Calculations on dissolved Si in Al3Sc in Pm-3m (rich limits set by the pure elements or spontaneous vacancies, ignoring other compounds) with PBEsol on r²SCAN geometries (remark: the same calculation in r2SCAN missed its lab check) yield an Al-rich equilibrium activation enthalpy of diffusion via V_Al, with its most stable site as the zero of energy of 2.47 eV and an activation energy for Al-vacancy-mediated diffusion at equilibrium under Sc-rich conditions, referenced to the most stable site of 1.84 eV.
Calculations on Fe in solid solution in titanium trialuminide (TiAl₃) in I4/mmm (chemical-potential range limited by precipitation of the pure elements or by vacancies forming spontaneously, without other compounds as competing phases) with PBEsol on r²SCAN geometries (remark: the same calculation in r2SCAN missed its lab check; this route is in doubt) yield an activation energy for Al-vacancy-mediated diffusion at equilibrium under Ti-rich conditions, referenced to the most stable site of 2.65 eV and an Al-rich equilibrium activation enthalpy of diffusion via V_Al, with its most stable site as the zero of energy of 4.83 eV.